Computed values

According to rev-vdW-DF2//r2SCAN+rVV10, a reconstructed, initially clean β-Si3N4(0001) surface with 2.7 adsorbed Cl atoms per nm² (1.50 nm² slab cell) (remark: a rebuilt layer, which a real surface needn't reach) has a shift of the vacuum level from the unmodified surface, relative to the potential deep in the slab of 0.21 eV. According to rev-vdW-DF2//r2SCAN+rVV10, initially bare Ge(100), with buckled dimers (p(2×2)), after adsorbing 0.8 S per nm² (1.28 nm² cell) (remark: r2SCAN+rVV10 missed its lab check on level shifts) has a shift of the vacuum level from the unmodified surface, relative to the potential deep in the slab of 0.24 eV. At the RPBE//r2SCAN+rVV10 level, fluorinated α-Al2O3(0001) with 15.3 μ-F per nm², after adsorbing 4.4 HF/nm² (1.37 nm² slab cell) (remark: a rebuilt layer, which a real surface needn't reach) shows a shift of the vacuum level from the unmodified surface, relative to the potential deep in the slab of 0.21 eV. At the RPBE//r2SCAN+rVV10 level, NH2-functionalized reconstructed α-cristobalite SiO2(101) after adsorbing 1.2 HF per square nanometre (1.63 nm² slab cell) (remark: the surface is metastable, as it has a lower form) shows a shift of the vacuum level from the unmodified surface, relative to the potential deep in the slab of 0.32 eV. According to rev-vdW-DF2//r2SCAN+rVV10, the clean (2×2) adatom-reconstructed Si(111) surface, with rest atoms, after uptake of 5.2 I atoms/nm² (1.53 nm² slab cell) (remark: a rebuilt layer, which a real surface needn't reach; r2SCAN+rVV10 missed its lab check on level shifts) has a shift of the vacuum level from the unmodified surface, relative to the potential deep in the slab of 0.23 eV. At the HSE06//r2SCAN+rVV10 level, initially bare tetragonal SrTiO3(001), TiO2-ended, after replacing 7.4 O per nm² by S (1.21 nm² cell) (remark: a rebuilt layer, which a real surface needn't reach) shows a shift of the vacuum level from the unmodified surface, relative to the potential deep in the slab of 1.30 eV.